PBEsol gives AlB2-type ZrB<sub>2</sub> [P6/mmm] (+1% isotropic strain within the (10-10) plane) a lowest optical phonon frequency at Γ (imaginary shown as negative) of 443.8 cm⁻¹.
PBEsol predicts that ordered MnCd<sub>0.5</sub>Zn<sub>0.5</sub>O<sub>2</sub> [I-42m] (at the lattice parameters of Mg<sub>2</sub>CdZnO<sub>4</sub>) has a lowest optical phonon frequency at Γ (imaginary shown as negative) of 67.66 cm⁻¹.
LDA gives CsNa2BN2 [I4/mmm] a lowest optical phonon frequency at Γ (imaginary shown as negative) of 101.1 cm⁻¹.
PBEsol gives Y<sub>8</sub>Si<sub>5</sub>C [I-4] (-1.2% isotropic strain within the (001) plane) a lowest optical phonon frequency at Γ (imaginary shown as negative) of -56.65 cm⁻¹.
r2SCAN+D3(BJ) predicts that Sn<sub>2</sub>TiS<sub>2</sub>Se<sub>4</sub> [P-3m1] (-1.5% isotropic strain within the (0001) plane) has a lowest optical phonon frequency at Γ (imaginary shown as negative) of 17.71 cm⁻¹.
PET-MAD-S 1.6 (machine-learned potential) predicts that LuRuIn<sub>5</sub> [P4/mmm] has a lowest optical phonon frequency at Γ (imaginary shown as negative) of 67.95 cm⁻¹.
rVV10 gives Al2Te5 [Cmc21] (-1% biaxial strain in the (001) plane) a lowest optical phonon frequency at Γ (imaginary shown as negative) of 19.16 cm⁻¹.
HSE06 gives Ag2ZnGeS3Se [Cm] a lowest optical phonon frequency at Γ (imaginary shown as negative) of 48.36 cm⁻¹.